NiCu in R-3m, rhombohedral by DFT-HSE06 -> mean density of states in a window of roughly ±0.2 eV centred on EF 0.449 states/eV per atom, spin polarisation of the electronic states near the Fermi level -51.33 %, maximum spin magnetic moment on a single atom 0.956 μ_B
ordered Ta0.5Nb0.5W2 in Cmm2, orthorhombic by DFT-r2SCAN -> mean density of states in a window of roughly ±0.2 eV centred on EF 0.490 states/eV per atom, isotropically averaged Drude plasma energy 6.220 eV, directionally averaged resistivity–mean free path product 9.827 10⁻¹⁶ Ω m²
D022 TaAl3 in I4/mmm, +1% biaxial strain in the (001) plane by HISS+SOC -> mean density of states in a window of roughly ±0.2 eV centred on EF 0.101 states/eV per atom, strain energy 3.457 meV per atom, average in-plane normal stress (+ tensile, − compressive) 3.489 GPa
HfZrNi4Al2 in P-6m2, hexagonal by HSE12s+SOC -> mean density of states in a window of roughly ±0.2 eV centred on EF 0.526 states/eV per atom
Pd5InP in P4/mmm, tetragonal, at the lattice parameters of Ni5InP by HSE12+SOC -> mean density of states in a window of roughly ±0.2 eV centred on EF 0.091 states/eV per atom
YPt2Cu in P4/mmm, tetragonal by MS2 -> mean density of states in a window of roughly ±0.2 eV centred on EF 0.163 states/eV per atom, ⟨vF⟩ 6.540 10⁵ m/s
Zr2AuAg in Pmm2, orthorhombic by M11-L -> mean density of states in a window of roughly ±0.2 eV centred on EF 1.099 states/eV per atom, ⟨vF⟩ 3.086 10⁵ m/s
CoAg5 in P4/mmm, tetragonal by r2SCAN+rVV10 -> mean density of states in a window of roughly ±0.2 eV centred on EF 0.392 states/eV per atom, spin polarisation of the electronic states near the Fermi level -31.45 %, maximum spin magnetic moment on a single atom 2.100 μ_B
TaCu2Al in P4/mmm by DFT (LDA) -> mean density of states in a window of roughly ±0.2 eV centred on EF 0.687 states/eV per atom, ⟨vF⟩ 3.561 10⁵ m/s
MgCrCl6 in R-3, rhombohedral by MS-PBEl -> mean density of states in a window of roughly ±0.2 eV centred on EF 0.444 states/eV per atom, spin polarisation of the electronic states near the Fermi level 98.90 %, maximum spin magnetic moment on a single atom 2.433 μ_B
Ta5Pt in Cmmm, orthorhombic by DFT-r2SCAN -> mean density of states in a window of roughly ±0.2 eV centred on EF 0.735 states/eV per atom, Voigt–Reuss–Hill shear modulus 73.00 GPa, Hill Young's modulus EH 197.5 GPa, VRH Poisson's ratio 0.353, longitudinal wave speed cL in a polycrystal 4.280 km s⁻¹, polycrystalline transverse sound velocity 2.041 km s⁻¹
HfZrTi2N4 in I4/mmm by WC -> mean density of states in a window of roughly ±0.2 eV centred on EF 0.399 states/eV per atom
VRu2Zn in P4/mmm, tetragonal, -1.5% [110] uniaxial strain, lateral dimensions fixed by HSE03 -> mean density of states in a window of roughly ±0.2 eV centred on EF 0.510 states/eV per atom, ⟨vF⟩ 4.430 10⁵ m/s, strain energy 4.022 meV per atom, uniaxial stress (tension positive) -6.688 GPa
AuAl in P6/mmm, hexagonal by DFT (LDA) -> mean density of states in a window of roughly ±0.2 eV centred on EF 0.368 states/eV per atom
AgGa7 in Fm-3m, cubic by DFT-r2SCAN -> mean density of states in a window of roughly ±0.2 eV centred on EF 0.311 states/eV per atom
MoPt2 in Immm, orthorhombic, -3% uniaxial strain parallel to [010] by DFT-HSE06 -> mean density of states in a window of roughly ±0.2 eV centred on EF 0.468 states/eV per atom, ⟨vF⟩ 6.378 10⁵ m/s, strain energy 12.55 meV per atom, uniaxial stress (tension positive) -8.863 GPa
LiNiAl2 in Fm-3m, cubic by r2SCAN+rVV10 -> mean density of states in a window of roughly ±0.2 eV centred on EF 0.240 states/eV per atom, ⟨vF⟩ 9.584 10⁵ m/s
BaCuIn in P-6m2, hexagonal by DFT-HSE06 -> mean density of states in a window of roughly ±0.2 eV centred on EF 0.620 states/eV per atom, ⟨vF⟩ 5.954 10⁵ m/s, Voigt–Reuss–Hill shear modulus 11.46 GPa, Hill Young's modulus EH 30.77 GPa, c11 51.55 GPa, c12 35.98 GPa
In3GaP2Sb2 in C2/m, monoclinic by r2SCAN+SOC -> mean density of states in a window of roughly ±0.2 eV centred on EF 0.390 states/eV per atom
SnMoS4 in Cm, monoclinic, +1.5% isotropic strain within the (100) plane by r2SCAN+rVV10 -> mean density of states in a window of roughly ±0.2 eV centred on EF 0.270 states/eV per atom, strain energy 4.130 meV per atom, average in-plane normal stress (+ tensile, − compressive) 2.222 GPa
Ta2Si3C5 in P3m1 by DFT (LDA) -> mean density of states in a window of roughly ±0.2 eV centred on EF 0.311 states/eV per atom
Mo6RuAg in Pm-3 by optB86b-vdW -> mean density of states in a window of roughly ±0.2 eV centred on EF 1.224 states/eV per atom
Ta2WVC4 in Amm2, orthorhombic by DFT-PBEsol -> mean density of states in a window of roughly ±0.2 eV centred on EF 0.707 states/eV per atom, Voigt–Reuss–Hill shear modulus 165.4 GPa, Hill Young's modulus EH 423.0 GPa, VRH Poisson's ratio 0.279, longitudinal wave speed cL in a polycrystal 6.514 km s⁻¹, polycrystalline transverse sound velocity 3.609 km s⁻¹
LaAu4ZnIn in I-4m2, tetragonal, at the lattice parameters of SrAu4ZnIn by DFT-HSE06 -> mean density of states in a window of roughly ±0.2 eV centred on EF 0.358 states/eV per atom
Lu3AlN in Pm-3m, cubic by OFR2 -> mean density of states in a window of roughly ±0.2 eV centred on EF 0.371 states/eV per atom
FeSi in P6/mmm, on the lattice of FeGe by DFT (LDA) -> mean density of states in a window of roughly ±0.2 eV centred on EF 0.827 states/eV per atom, spin polarisation of the electronic states near the Fermi level -64.06 %, maximum spin magnetic moment on a single atom 1.176 μ_B
VTaCSe2 in P3m1 by HSE06+D3(BJ) -> mean density of states in a window of roughly ±0.2 eV centred on EF 0.152 states/eV per atom
Ni2Ga2Sn in P-3m1, trigonal, -3% isotropic strain within the (0001) plane by DFT-HSE06 -> mean density of states in a window of roughly ±0.2 eV centred on EF 0.190 states/eV per atom, strain energy 20.84 meV per atom, average in-plane normal stress (+ tensile, − compressive) -7.732 GPa
SrMgMnPt2 in I-4m2 by DFT-HSE06 (remark: not the ground state) -> mean density of states in a window of roughly ±0.2 eV centred on EF 0.323 states/eV per atom, spin polarisation of the electronic states near the Fermi level -9.34 %, Voigt–Reuss–Hill shear modulus 31.13 GPa, Hill Young's modulus EH 82.35 GPa, c11 105.3 GPa, c12 50.99 GPa
Ti3Rh in Cmcm, orthorhombic by DFT (LDA) -> mean density of states in a window of roughly ±0.2 eV centred on EF 1.041 states/eV per atom
Ti4Al in I4/m, tetragonal, at the lattice parameters of Zr4Al by DFT-r2SCAN -> mean density of states in a window of roughly ±0.2 eV centred on EF 1.128 states/eV per atom, spin polarisation of the electronic states near the Fermi level 5.48 %, maximum spin magnetic moment on a single atom 0.485 μ_B, isotropically averaged Drude plasma energy 2.531 eV, basal-plane Drude plasma energy ħω_p 2.417 eV, Drude ħω_p (c-axis component) 2.745 eV
Nb8Tl in Fmmm, orthorhombic by optB86b-vdW -> mean density of states in a window of roughly ±0.2 eV centred on EF 0.977 states/eV per atom